DFT results

We ran the study of adsorption in HSE06+D4 (starting from r2SCAN+rVV10's structures) on the (110) surface of AuAlTe2 in I-42d (slab: large) and found that its HSE06-D4 adsorption energy of CO is -0.38 eV. When the (010) surface of CuMg2InW4O16 in P2/c is calculated with the study of adsorption in HSE06+D4 (starting from r2SCAN's structures), the HSE06-D4 adsorption energy of CO is -0.89 eV. When the (01-12) surface of Ba3Ta2VO9 in P-3m1 (slab: large) is calculated with the study of adsorption in HSE06+D4 (starting from r2SCAN's structures), the HSE06-D4 adsorption energy of CO is -1.08 eV. We ran the study of adsorption in HSE06+D4 (starting from r2SCAN's structures) on the (100) surface of AgBi2TaTe2O10 in P-1 (slab: large) and found that its HSE06-D4 adsorption energy of CO is -0.79 eV. We ran the study of adsorption in HSE06+D4 (starting from r2SCAN's structures) on the (010) surface of KBa4LaIn4O12 in Cmmm (slab: large) and found that its HSE06-D4 adsorption energy of CO is -0.82 eV. We ran the study of adsorption in HSE06+D4 (starting from r2SCAN+rVV10's structures) on the (110) surface of SrCuSbS3 in Pmn21 (slab: large) and found that its HSE06-D4 adsorption energy of CO is -0.76 eV. When the (100) surface of Sc2S3 in Fddd is calculated with the study of adsorption in HSE06+D4 (starting from r2SCAN's structures), the HSE06-D4 adsorption energy of CO is -0.58 eV. When the (110) surface of Ni4OF6 in P4/mbm (slab: large) is calculated with the study of adsorption in HSE06+D4 (starting from r2SCAN's structures), the HSE06-D4 adsorption energy of CO is -0.77 eV. When the (001) surface of triclinic bismuth niobate is calculated with the study of adsorption in HSE06+D4 (starting from r2SCAN's structures), the HSE06-D4 adsorption energy of CO is -0.29 eV. When the (001) surface of Ag10GaAl5F28 in P4/m (slab: large) is calculated with the study of adsorption in HSE06+D4 (starting from r2SCAN+rVV10's structures) (remark: on one of two sides that nearly tie), the HSE06-D4 adsorption energy of CO is -0.86 eV. When the (100) surface of LiCuZnSiS4 in I-4 (slab: large) is calculated with the study of adsorption in HSE06+D4 (starting from r2SCAN's structures), the HSE06-D4 adsorption energy of CO is -0.60 eV. We ran the study of adsorption in HSE06+D4 (starting from r2SCAN's structures) on the (100) surface of Cs4NiPtAs4 in C2/m (slab: large) and found that its HSE06-D4 adsorption energy of CO is -0.76 eV.